Simulation summary

According to GGA-PBEsol, PbHg3Te4 [#8] has a theoretical density of 7.984 g/cm3, a mean nearest-neighbour distance of 2.834 Å, an a-axis lattice constant of 16.40 Å, a b of 4.548 Å, a c of 7.515 Å and a cell angle beta (conventional cell) of 101.7 °. At the GGA-PBEsol level, Li16TaNbP8O [R3] (+1.5% biaxial strain in the (0001) plane, other dimensions held) shows a mean nearest-neighbour distance of 2.353 Å, a d_min(Nb–first shell) of 2.360 Å and a longest Nb bond length in the first coordination shell of 2.374 Å. At the r²SCAN level, CuPt-ordered GaInSb2 [#160] (remark: without LO-TO splitting) shows a highest Γ-point phonon frequency of 209 1/cm. According to HSE, Mg4As2O9 [P-3c1] (on the lattice of Mg4Ta2O9) has a calculated energy band gap of 4.18 eV. At the LDA level, rocksalt GeC (-1.5% biaxial strain in the (001) plane) shows a N(E) within ~0.2 eV of EF of 0.415 states/eV per atom, a mean Fermi speed of 6.742 10⁵ m/s, an E(ε) − E(0) of 4.319 meV atom⁻¹ and a mean biaxial stress (tension positive) of -4.934 GPa. According to GGA-PBEsol, MgZn3S4 [P3m1] (-3.6% uniaxial strain along [0001], other dimensions held) has an E(ε) − E(0) of 11.52 meV atom⁻¹ and a uniaxial stress σ (positive in tension) of -4.990 GPa. At the PBE+D3(BJ) level, Zn2CdMgO4 [#1] (P1 order with 73% unlike pairs) shows a calculated energy band gap of 0.90 eV. At the SevenNet-l3i5 (machine-learned potential) level, SiSn [Pm-3m] shows an energy difference ΔE with respect to the R-3m phase of 279.6 meV atom⁻¹.